When SrCrHO2 (space group P4/mmm) is calculated with r²SCAN, the computed least direct gap is 0.87 eV.
When SmLuS3 (space group Cmcm) is calculated with r²SCAN, the formation energy is -2.38 eV/atom.
We ran r²SCAN on Ta2S3 (space group P6322) and found that its mean Bader basin volume (Ta) is 13.6 Å³ and its mean Bader basin volume (S) is 21.2 Å³.
We ran HSE06 on LuBi3O6 (space group R-3) and found that its computed least direct gap is 3.58 eV, its computed band gap with spin-orbit coupling is 3.17 eV and its computed least direct gap with spin-orbit coupling is 3.28 eV.